DFT results

We ran r2SCAN on YbNi2Ge2 [I4/mmm] (uniaxial strain ε = +3% along [001]) and found that its uniaxial stress (tension positive) is 2.997 GPa.
We ran PBEsol on Zr3InN [Pm-3m] (uniaxial strain ε = -3% along [001]) and found that its uniaxial stress (tension positive) is -2.951 GPa.